First-principles data

With r2SCAN with HSE06 band edges, we obtain for Hg on the Cd site in Cd2HgO3 in R-3m, No. 166 (Δμ from equilibrium with the host's decomposition products) a midgap formation energy of 0.56 eV.

With DD-RSH-CAM, we obtain for Al on the Li site in AlLiK2H6 in R-3m, No. 166 (remark: further charges may be stable) a (2+/0) transition level above the valence band of 3.59 eV and a (2+/0) transition level below the conduction band of 1.57 eV.

Calculations on Ge2Sb2Se5 in P-3m1 with r2SCAN+rVV10 yield an area-normalized exfoliation energy of 19.6 meV Å⁻², an energy cost per atom of exfoliating a layer of 30 meV atom⁻¹ and a single-layer ionisation potential of 5.30 eV.

With PBE0, we obtain for a vacancy–Mg defect pair (Va_{B}–Mg_{B}) in h-boron nitride in P6_3/mmc, No. 194 (remark: Mg_B–v_B(-4) may not be converged; Mg_B–v_B can rearrange into a lower defect; v_B(-3) may not be converged; v_B can rearrange into a lower defect) a complex binding energy ((Mg_{B}-Va_{B})^{4-} formed from Mg_{B}^{1-} + Va_{B}^{3-}, > 0 is attractive) of 0.24 eV.